Computed values

the Al–Bi pair (neutral atoms, isolated) (lowest electronic state found, relative to the separate atoms) was studied in scalar-relativistic ωB97M-V (remark: not checked against measurements; lacks spin-orbit coupling, which matters here), where its interaction energy at a separation of 1 Å equals 136.8 eV, its interaction energy at a separation of 1.1 Å equals 88.60 eV, its interaction energy at a separation of 1.2 Å equals 58.50 eV, its interaction energy at a separation of 1.3 Å equals 39.11 eV, its interaction energy at a separation of 1.4 Å equals 26.23 eV and its interaction energy at a separation of 1.5 Å equals 17.46 eV.
V_O in an o-phase Hf0.5Zr0.5O2 MIM capacitor (TiN(111) electrodes, 5.6 added O per nm²) (3.8 Å from the electrode's outer plane at interface 2, in the orthorhombic Hf0.5Zr0.5O2, at a site bonded to 1 Hf + 2 Zr, 6.3×10¹³ per cm²) was studied in HSE06 (remark: one site in one model; includes a false magnetism of the electrode), where its number of electrons transferred from the defect to the electrode (Bader) equals -0.01 and its minimum Zr–Zr separation across the vacancy equals 3.41 Å.
interstitial H in amorphous In-Ga-Zn oxide (In:Ga:Zn = 1:3:6) (Fermi level at the conduction band minimum, against ½H2) was studied in HSE06 (relaxed in HSE06) (remark: a learned potential made the glass; not checked against measurements), where its SD over samples of the formation energy at the ground-state site, q = +1 equals 0.12 eV and its standard deviation among samples of the energy of formation at the energetically most favourable site for charge -1, considering only hydridic H at charge -1 equals 0.34 eV.
An ordered monolayer of the carboxylic acid C12H25NO2 (R-COOH → RCOO* + ½ H2, R = 11-aminoundecyl) on clean Cu(111) (5.21 molecules per nm², 2 per cell) was studied in r2SCAN+rVV10 on rev-vdW-DF2 geometries (remark: this kind of calculation missed its lab check; such changes were mostly too negative), where its ΔΦ equals -0.73 eV.
Within r2SCAN+rVV10, a shorted capacitor of wurtzite GaN (0001) between Mo(110) electrodes (8 cation planes thick, bcc Mo strained to fit the film, abrupt single-domain model) (remark: not checked against measurements; a band edge is near the Fermi level in r2SCAN+rVV10, so carriers may spill into the film) is found to have a normal component of the electric field within the film (negative if directed against the polarisation) of 6.3 MV/cm.
the gas-phase reaction HN(CH3)2 + Si(CH3)(OSiH3)3 → CH4 + Si(OSiH3)3(N(CH3)2) (second reactant: a molecular model of a methyl; surface modeled: a low-k organosilicate) was studied in PW6B95-D3(BJ)//ωB97X-D3(BJ) (remark: not checked against measurements), where its ΔH‡(298 K) relative to separated reactants on the singlet surface equals 172.9 kJ mol⁻¹.
Within PBE0-D3(BJ)/SMD//B3LYP-D4, the aqueous cleavage of the Hf-O bond of Hf(OH)3-OTi(OH)3 (a cluster model of doped or mixed HfO2) by F⁻ (3 further explicit waters, etchant at 1 mol/L, a path on which the metal first binds the new group) (remark: this method missed its lab check; the change with temperature is unreliable; the metal has fewer neighbors than in many solids, so may react far more easily than its film; the metal may hold too few waters; ωB97M-V's barriers on metals are below measured ones; forms with a further bridge, which can be much lower, were left out) is found to have a base-10 logarithm of the per-bond Eyring rate in s⁻¹ at 80 °C and an etchant concentration of 1 mol L⁻¹ of 4.6.
Within LDA, Mg:ZrO2 in the antipolar Pbca phase, 3.12 cation% Mg, with compensating V_O on 1.56% of O sites (clamped to the polar phase's (001) plane at -1% biaxial strain, in its own lowest orientation, one quasi-random Zr31MgO63 cell) (remark: not checked against measurements) is found to have a ΔE relative to the polar Pca2_1 film of -14.1 meV per formula unit.
A C atom (in C8H10O2Ru; bonded to 3 C and Ru; one of 2 alike) of the adsorbed product of the step Ru(dmbd)(CO)3 → Ru(dmbd)(CO)2* + CO* (dmbd = 2,3-dimethylbutadiene) on clean Mo(110) (coverage 0.89 per nm²) was studied in PBEsol ΔSCF on r2SCAN+rVV10 geometries (remark: its lab check passed, but had no case like this; the product may have lower forms; a charge-transfer final state, so the main line may lie higher), where its C 1s XPS peak position on a Fermi-referenced binding-energy scale calibrated with one measured line equals 284.78 eV.
NbRh in P4/mmm (r2SCAN structure) was studied in PBEsol + Boltzmann transport with a constant mean free path (remark: the same calculation in r2SCAN missed its lab check; the lattice has imaginary phonons at 295 K in one or more functionals), where its ordinary RH (B ∥ a, B → 0, 295 K) equals 0.822 ×10⁻¹⁰ m³/C, its ordinary Hall resistivity per unit field ρH/B at 295 K for weak B along c (negative for electron-like conduction) equals 0.452 ×10⁻¹⁰ m³/C and its low-field ordinary Hall constant at 295 K, averaged over field directions (positive if hole-like) equals 0.699 ×10⁻¹⁰ m³/C.
The reaction Ru(tmm)(CO)3 → Ru(tmm)(CO)2* + CO* (Ru(tmm)(CO)3 = tricarbonyl(trimethylenemethane)ruthenium) on bare TiN(100) (1.16 nm² cell) was studied in RPBE//r2SCAN+rVV10 (remark: r2SCAN+rVV10 missed its lab check on barriers), where its activation energy from the adsorbed state equals 0.93 eV and its saddle-point energy relative to the isolated reactants equals 1.55 eV.
Within HSE06 ΔSCF on r2SCAN geometries, a platinum interstitial (Pt_i) in beta-Si3N4 (charge -2, atom: Si with 4 N at 1.77 to 1.85 Å and 1 Pt at 2.47 Å, 2.5 Å from the defect) (remark: such values missed their lab check; the frozen core may make Si's shifts 10 to 20% too large) is found to have a Si 2p core-level binding energy shift from the defect-free crystal of -1.29 eV.
Within ωB97M(2)//PBE0-D3(BJ), the gas-phase reaction Ru(tfac)2 → Ru(tfac) + tfac (tfac: trifluoroacetylacetonato) (remark: not checked against measurements; a ground state's spin is unsure) is found to have a bond dissociation energy at 298 K (as an enthalpy) of 450.5 kJ mol⁻¹.
Within r2SCAN-D4/SMD//B3LYP-D4 with 12 explicit outer waters, the aqueous equilibrium [Ce(H2O)8]³⁺ + H2O ⇌ [Ce(OH)(H2O)8]²⁺ + H⁺ (remark: the same calculation in ωB97M-V/SMD missed its lab check; the method's mean absolute error on like measurements is 2.6 log units; Ce's f orbital was held fixed, which can move it by several kJ/mol) is found to have a negative base-10 logarithm of the acid dissociation constant at 25 °C of 6.2.
A Hf atom (bonded to 5 O at 2.02 to 2.44 Å and 1 Hf at 3.73 Å; 2.1 Å from the defect's centre; 1.5 Å into the monoclinic HfO2 from the interface) at an O vacancy (charge -2; 1.8 Å into the monoclinic HfO2 from the interface) in a stack of monoclinic-phase (001) HfO2 on top of a-SiO2 was studied in r2SCAN ΔSCF on HSE06 geometries (remark: atoms' shifts narrowly missed their lab check; one small model of the interface; the frozen core made Hf's shifts 21% too large in test molecules), where its Hf 4f core-level shift relative to the mean binding energy inside the defect-free monoclinic HfO2 equals -1.65 eV.
Within r2SCAN on r2SCAN+rVV10 geometries, reacted EtCOOH (inserted into a surface Si-Si bond) on Cl/Si(100)-(2×1) (1 ML, one Cl per dimer atom) (coverage 0.85 per nm²) (remark: other products may be lower) is found to have a change in the vacuum energy level from the adsorbate-free to the adsorbate-covered surface of -0.60 eV.
Within harmonic transition-state theory on rev-vdW-DF2, CH2CH(CH2)OH* dissociation to CH2C(CH2)OH* + H* at the (111) surface of iridium (remark: this method missed its lab check on barriers) is found to have a log10 kf(200 °C) in s⁻¹ of 9.0, a log10 kf(300 °C) in s⁻¹ of 9.8, a log10 kf(400 °C) in s⁻¹ of 10.4 and a log10 of the reverse rate coefficient in s⁻¹ per surface site at 300 °C, for unit coverages of the reacting species of 5.9.
Bis(2,4-dimethylpentadienyl)ruthenium adsorbed on hydroxylated m-ZrO2(-111) with 4.5 × 10¹⁴ bridging OH/cm² (1.33 nm² cell, gas at 10 Pa) was studied in transition-state theory on HSE06-D3(BJ)//r2SCAN+rVV10 (remark: not checked against measurements), where its log10 of the equilibrium fractional coverage by the intact molecule at 250 °C, ignoring reactions equals -1.9.
the surface reaction cyclo[C(CH2CH3)CH2CH2CH2CH]* → cyclo[C(CH2CH3)CH2CH2CHCH]* + H* on a δ-Ni2Si(100) surface terminated by Ni (axes chosen so that b < a < c) was studied in rev-vdW-DF2 (remark: not checked against measurements), where its ΔrE for separately adsorbed species equals 0.37 eV.
Pca2₁ Hf0.5Zr0.5O2 ((111) film at -3% biaxial strain, one quasi-random Hf16Zr16O64 cell, uniform polarization reversal through the tetragonal structure) was studied in HSE06 on r2SCAN+rVV10 geometries (remark: the tetragonal structure is distorted), where its computed band gap (at the transition state) equals 5.9 eV.
An In atom (with a share of the trapped electrons; neighbours O at 2.18, 2.20, 2.25 and 2.29 Å; nearest metal In at 2.93 Å; 4.2 Å from the defect) at interstitial H (charge -1; as a hydroxyl; nearest metals In at 2.6 Å, In at 2.7 Å, In at 3.0 Å, In at 3.2 Å and In at 3.2 Å) in amorphous In2O3 (a-In2O3) was studied in LAK on r2SCAN geometries (remark: such values missed their lab check, which had only other elements; a learned potential made the glass; it may ionize in a larger cell; metals trap two of the electrons, and in HSE06 such forms are almost never as stable as charge +1; includes a lasting rearrangement of the glass; the sign means little, as η is near 1), where its ¹¹⁵In quadrupole coupling C_Q (eQV_zz/h) equals -152 MHz and its electric field gradient asymmetry parameter equals 0.90.
Within r2SCAN+rVV10 with HSE06 band edges, a magnesium dopant on a zinc site (Mg_Zn) in zinc-blende ZnTe (with the pure elements as reservoirs) (remark: not checked against measurements) is found to have a defect formation energy with EF halfway between the VBM and CBM of -0.83 eV and a defect charge state q (EF at midgap) of 0.00 e.
Within r2SCAN-D4//ωB97X-D3(BJ), the reactant complex of the gas-phase reaction HfCpCl3 + SiH3OH → Hf(OSiH3)CpCl2 + HCl (singlet; second reactant: a molecular model of a lone silanol, in its smallest model; surface modeled: silica) (remark: not checked against measurements) is found to have an enthalpy minus the summed enthalpies of the isolated reactants, all at 298 K of -41.0 kJ mol⁻¹.
An O atom (bonded to 2 Ga and 1 Zn; 2.79 Å from the defect) at an O vacancy holding one H (charge +1; as H on metal; the missing O was bonded to 3 In and 1 Ga; nearest metals In at 2.1 Å, In at 2.2 Å, Ga at 2.3 Å, In at 2.3 Å and Ga at 3.3 Å) in amorphous InGaZnO4 was studied in LAK on r2SCAN geometries (remark: such values missed their lab check; a learned potential made the glass), where its ¹⁷O quadrupole coupling constant (C_Q) equals 5.12 MHz.
Within rev-vdW-DF2, the conversion of surface-bound Al(CH3)3 and WOCl4 into surface-bound Al(CH3)3Cl and WOCl3 on W(110) (remark: this method puts whole depositions too far uphill; a bond is so stretched that an adsorbate may be little more than its pieces) is found to have a ΔrE for separately adsorbed species of -1.28 eV.
brookite TiO2 with 4 Al for Ti and 2 O vacancies in 8 formula units (lowest arrangement found, stress-free) was studied in r2SCAN+rVV10 (remark: this method missed its lab check; the rutile cell is probably only metastable; the brookite cell is partly reconstructed; these methods wrongly put other TiO2 phases below rutile; the brookite cell's phonons weren't tested), where its ΔE vs. rutile equals -163.7 meV per formula unit.
perovskite LaLuO3 ((001) film at +3% biaxial strain, space group P21/m, pseudocubic axes a ≤ b, single domain at 0 K and fixed strain) was studied in LDA (remark: not checked against measurements), where its mean static relative permittivity equals 35.2, its static dielectric constant perpendicular to the film equals 24.2, its static κ along the a axis equals 37.2, its static εr along b equals 44.2 and its c-axis static dielectric constant equals 24.2.
the aqueous conversion of [Cu(C7H3NO4)(H2O)2] (square pyramidal, doublet, ligand bound by 2 carboxyl O and 1 ring N) to [Cu(C7H3NO4)(H2O)] (square planar, doublet, ligand bound by 2 carboxyl O and 1 ring N) (balanced by liquid water; ligand, in any protonation state: dipicolinate) was studied in LC-ωPBE-D3(BJ)/SMD//B3LYP-D4 with no outer waters (remark: not checked against measurements), where its standard Gibbs energy difference (products − reactants) at 25 °C equals 2.8 kJ mol⁻¹.
Pt_i diffusion in AlTiN2 in I4_1/amd (an ordered alloy) was studied in r2SCAN, where its net atomic charge of Pt from Bader analysis, lowest-energy state equals -0.71 e, its magnetic moment of Pt in the lowest-energy state equals 0.0 μB, its ΔV_rel (ground state) equals 29.0 Å³, its closest Pt-N contact in the lowest-energy structure equals 1.95 Å, its closest Pt-Al contact in the lowest-energy structure equals 2.19 Å and its closest Pt-Ti contact in the lowest-energy structure equals 2.42 Å.
the gas-phase reaction LaCl2(OtBu) → LaCl2 + OtBu was studied in a collision-limit estimate on ωB97M(2)//PBE0-D3(BJ) (remark: not checked against measurements), where its upper limit of log10 k∞ (k∞ in s⁻¹) at 200 °C equals -36.6, its upper limit of log10 k∞ (k∞ in s⁻¹) at 300 °C equals -26.9 and its upper limit of log10 k∞ (k∞ in s⁻¹) at 400 °C equals -20.1.
HfO2:Ca (3.12 cat%) in the monoclinic P21/c phase with compensating V_O on 1.56% of sites (clamped to the polar phase's (111) plane at +1% biaxial strain, in its own lowest orientation, one quasi-random Hf31CaO63 cell) was studied in r2SCAN (remark: not checked against measurements), where its mean static dielectric constant at fixed strain equals 18.4, its clamped out-of-plane static dielectric constant, long axis tilted ~55° and 2-fold axis ~55° from the film normal, the normal lying within the obtuse angle equals 20.1, its average high-frequency dielectric constant ε∞ equals 4.65, its lowest principal clamped static permittivity ε^S equals 15.8, its intermediate principal component of the static permittivity tensor (clamped) equals 19.2 and its largest principal static dielectric constant at fixed strain equals 20.3.
gaseous [Ga(NEt2)]2 was studied in PBE0-D3(BJ), where its electric dipole moment equals 0.01 D, its ε_HOMO equals -4.81 eV, its computed HOMO–LUMO gap equals 3.67 eV, its zero-point vibrational energy (ZPVE) equals 726.7 kJ mol⁻¹, its standard entropy S° at 298 K equals 561 J/(mol K) and its harmonic vibrational frequency of the most intense IR band equals 2959 cm⁻¹.